compound, space group, system, theory, E_f [eV atom⁻¹], measured
Ca9CdO10, "Cmmm, No. 65", -, DFT-r2SCAN, -3.03, -
LiAlC, "P42/mmc, No. 131", nonmagnetic calculation, DFT-r2SCAN, -0.02, -
Zr10C5As6, "R-3m, No. 166", -, DFT-r2SCAN, -1.04, -
Ca8Zn2Zr3O16, "C2/m, No. 12", -, DFT-r2SCAN, -3.04, -
Zn3N2, "Pnma, No. 62", -, DFT-r2SCAN, 0.21, Zn3N2 (Ia-3): formation enthalpy = -5.4 kcal/mol (298.15 K)
La4Bi2MgO4, "I4/mmm, No. 139", -, DFT-r2SCAN, -2.67, -
CaTa2O4, "Cmcm, No. 63", -, DFT-r2SCAN, -2.58, -
Sc3GaB4, "P-6m2, No. 187", -, DFT-r2SCAN, -0.78, -
Cs4Ca4La10Te15, "P-3m1, No. 164", -, r2SCAN+rVV10, -1.67, -
MgSnF6, P-31c, -, r2SCAN+rVV10, -3.21, -
ordered Rb0.5Na0.25Li0.25CaI3, "C2/m, No. 12", -, r2SCAN+rVV10, -1.72, -
Pr3Si2, "R-3, No. 148", -, DFT-PBEsol, -0.58, -